HSE06 ΔSCF on r²SCAN+rVV10 geometries predicts that a C atom (in C9H16HfN2; bonded to 2 H and N) of the adsorbed product of the step O-Hf(C5H5)(NMe2)2* + H → O-Hf(C5H5)(NMe2)(NMeCH2)* + H2 (earlier: HfCp(NMe2)3 binds at O-H and loses NMe2 as HNMe2) on (101) surface of α-cristobalite SiO₂ with a single-silanol density of 4.9 nm⁻² (coverage 0.61 × 10¹⁴ cm⁻²) (remark: its lab check passed, but had no case like this; the product may have lower forms; about the mean of a spin-split line) has a core-level C 1s binding energy (from the vacuum level of the adsorbate-free surface, calibrated to one measured line) of 290.02 eV.